## Ru monomer on Cu(100) with a quarter of the first-layer atoms replaced by Sn
r2SCAN+rVV10 results
remark: a lower site may have been missed; the adatom is metastable, as it's lower once it enters or rearranges the surface; the adatom is partly embedded, or the surface buckles under it; the added element's arrangement is assumed
shortest distance to an Cu atom at the most stable adsorption site: 2.40 Å
vertical adatom height in the most favourable adsorption site, referenced to the clean surface's outermost atom: 1.15 Å
Bader charge at the preferred adsorption site: -0.07 e
adatom local spin magnetic moment, magnitude, by Hirshfeld analysis at the energetically most favorable site: 2.05 μ_B

## TiN [Fm$\bar{3}$m, #225], ordered alloy with sulfur at a site fraction x = 1/8 on the nitrogen sublattice, neutral Ti8N7S cell of symmetry Fm-3m, in tension along [100], other stresses relaxed
r2SCAN meta-GGA results
transverse strain along [010] at 15% tensile strain: -2.2 %
transverse strain along [010] at 17.5% tensile strain: -2.5 %
transverse strain along [010] at 20% tensile strain: -2.8 %

## bare anatase TiO2(101), F atom (bonded to B; one of 2 alike) of intact adsorbed BF3, coverage 0.86 per nm²
PBEsol ΔSCF on r2SCAN+rVV10 geometries results
remark: its lab check passed, but had no case like this
F 1s BE (vs. E$_{vac}$ of the adsorbate-free surface, one-point calibration to experiment): 690.91 eV

## SiO2 on Si0.75Ge0.25(001) strained to Si, Si dangling bond (backed by two Si and one Ge, a model of the Pb1 centre) near the interface, 1.0 Å into the Si0.75Ge0.25 from interface 1, total charge 0, reaction: Si-H → H in one of that atom's back bonds
r2SCAN + harmonic transition-state theory results
remark: one path at one site in one model; only H's modes are counted, with one too many at the saddle; no tunnelling; the same calculation in HSE06 missed its lab check
forward H/D kinetic isotope effect at 125 °C: 1.2
forward H/D kinetic isotope effect at 400 °C: 1.1

## am-HfO$_{2}$ with a surface OH concentration of 6.7 per nm², surface O atom (bonded to H and Hf, and to Si of the adsorbate; 0.1 Å below the adsorbate-free surface's top heavy atom; one of 2 alike) beside intact adsorbed SiI4, areal coverage of 0.84 per square nanometer
HSE06 ΔSCF on r2SCAN+rVV10 geometries results
remark: its lab check passed, but had no case like this; one small patch, and a learned potential made the glass; at best metastable, as a reacted form is lower
O 1s BE (vs. E$_{vac}$ of the adsorbate-free surface, one-point calibration to experiment): 536.91 eV
O 1s CLS relative to the substrate component: 2.57 eV

## diamond cubic Si, Fe–B complex (Fe$_{i}$–B$_{Si}$), spin magnetic moments of 4 and 3 μB in charge states +1 and 0, respectively
HISS results
remark: such values missed their lab check
luminescence band width at 0 K for capture of an electron by the defect with charge +1: 0.13 eV

## MoS2, recoiling Mo atom, 2H polytype, bonded to 6 S, 150-atom cell at 0 K, at r2SCAN+rVV10's lattice, kicked along [1 -0.71 -0.29 -0.73], 24° from pointing at a bonded neighbour, on a line that passes 1.0 Å from the S atom 2.2 Å ahead
r2SCAN molecular dynamics results
maximum PKA displacement at a recoil energy of 6.91 eV: 0.83 Å
maximum PKA displacement at a recoil energy of 11.9 eV: 1.38 Å
maximum PKA displacement at a recoil energy of 17.2 eV: 3.05 Å
maximum PKA displacement at a recoil energy of 18.8 eV: 3.38 Å
maximum PKA displacement at a recoil energy of 20.6 eV: 3.78 Å

## clean GaN(10-10), reaction Mg(C5H5)2(g) → MgC5H5* + C5H5* (dissociative adsorption; MgC5H5 goes to the N atom and C5H5 to the Ga atom) at two top atoms that face each other across a trough (bare Ga and bare N), 1.32 nm² cell
transition-state theory on rev-vdW-DF2//r2SCAN+rVV10 results
remark: r2SCAN+rVV10 missed its lab check on barriers; a higher saddle may lie on the way; a lower path may exist; crowded by its periodic images; the saddle covers only a later part of the step
log10[k(700 °C)/s⁻¹], starting from the first state of the path: 10.9
log10[k(900 °C)/s⁻¹], starting from the first state of the path: 11.3
log10[k(1100 °C)/s⁻¹], starting from the first state of the path: 11.5

## interstitial H near the interface of nitrided SiO2 on 4H-SiC(11-20), 2.3 Å into the amorphous SiO2 from interface 1, bonded to 1 N at charge +1, bonded to 1 Si at charge -1
HSE06 hybrid DFT results
remark: one site in one model; one charge is only metastable; its depth differs with its charge; this method missed its lab check
thermodynamic charge-state transition energy (+1/0) measured from the valence band top of 4H-SiC: 3.98 eV
(+1/0) level below E$_{C}$ of 4H-SiC: -0.84 eV
trap energy E$_{T}$ − E$_{V}$ for the +1/0 transition, with respect to the a-SiO$_{2}$ valence band: 6.52 eV
depth of the (+1/0) defect level below the conduction band edge of amorphous SiO$_{2}$: 0.95 eV

## the aqueous cleavage of the Ge-Si bond of GeH2(SiH3)-SiH3 (a cluster model of SiGe) by water, 2 further explicit waters, in pure water, direct path with no adduct
PBE0-D3(BJ)/SMD//B3LYP-D4 results
remark: this method missed its lab check; the change with temperature is unreliable; ωB97M-V's barriers for Ge and SiGe are far above those from measured etch rates
common logarithm of the transition-state theory (TST) rate per bond per second in pure water at 80 °C: -18.2
common logarithm of the transition-state theory (TST) rate per bond per second in pure water at 160 °C: -13.9

## SiO$_{2}$ on unstrained Si$_{0.25}$Ge$_{0.75}$(001), Ge dangling bond (backed by two Ge and one Si) (charge -1; 0.1 Å into the Si0.25Ge0.75 from the interface; nearest its centre are Ge at 0.0 Å, Si at 2.5 Å and Ge at 2.5 Å) in a stack
PBEsol on HSE06 geometries results
remark: atoms' shifts narrowly missed their lab check; one small model of the interface; the alloy is an ordered stand-in
mean initial-state O 1s core-electron binding energy shift (ΔCEBE) induced by the defect on 2 atoms lying 3.6 Å from its centre: -0.48 eV
initial-state shift in the 1s binding energy of one oxygen atom caused by the defect centered 3.7 Å away: -0.29 eV
initial-state shift in the 1s binding energy of one oxygen atom caused by the defect centered 3.8 Å away: -0.29 eV
initial-state shift in the 2p binding energy of one silicon atom caused by the defect centered 3.9 Å away: -0.33 eV
initial-state shift in the 2p binding energy of one silicon atom caused by the defect centered 4.0 Å away: -0.25 eV
initial-state shift in the 1s binding energy of one oxygen atom caused by the defect centered 4.0 Å away: -0.28 eV

## Ruddlesden-Popper phase Ca$_{5}$Hf$_{4}$O$_{13}$, stress-free crystal, space group 36 (Cmc21), undistorted RP cell directions, a no longer than b
DFT (PBEsol) results
a-axis lattice constant: 3.990 Å
lattice constant b: 3.990 Å
c: 35.582 Å
V per formula unit: 283.12 Å³

## periclase (MgO), vacancy–Ga complex (V$_{Mg}$–Ga$_{Mg}$), charge +2, spin 3/2, about C2v symmetry, nucleus: O with 6 Mg at 2.07 to 2.16 Å, 2.93 Å from the atom with the most spin, mean of 4 alike
HSE06 hybrid DFT results
p-orbital spin population in the atom's PAW sphere: 0.029 electrons

## amorphous Ga-Zn oxide (Ga:Zn = 2:1), Ga atom (with a share of the trapped electrons; neighbours O at 1.89, 1.91 and 1.94 Å; nearest metal Ga at 2.72 Å; 1.71 Å from the defect) at an O vacancy (charge 0; the missing O was bonded to 2 Ga and 1 Zn; nearest metals Ga at 1.5 Å, Ga at 1.7 Å, Zn at 2.6 Å, Zn at 3.2 Å and Ga at 3.6 Å)
r2SCAN meta-GGA results
remark: a learned potential made the glass
n$_{s}$(defect) − n$_{s}$(no defect) within the same atom's sphere: 0.09

## Pd in place of one Rh atom 0.7 Å below the stepped Rh(211) surface
rev-vdW-DF2 results
remark: this method missed its lab check on pure metals
Pd-for-Rh substitution energy vs. solid palladium and rhodium: -0.10 eV
segregation energy relative to the equivalent site 4.5 Å below the surface (negative if this site is favored): -0.40 eV

## lone Mn adatom at a step of Al(100) whose edge runs along a close-packed row
transition-state theory on PBEsol with r2SCAN+rVV10's prefactor results
remark: the same calculation in r2SCAN+rVV10 missed its lab check on barriers; the adatom is metastable, as it's lower once it enters or rearranges the surface
interlayer mass-transport rate per path, hopping mechanism, downward, at 25 °C: 1.1e-09 s⁻¹
interlayer mass-transport rate per path, hopping mechanism, downward, at 100 °C: 2.5e-05 s⁻¹
interlayer mass-transport rate per path, hopping mechanism, downward, at 250 °C: 2.4 s⁻¹
interlayer mass-transport rate per path, hopping mechanism, downward, at 400 °C: 1400 s⁻¹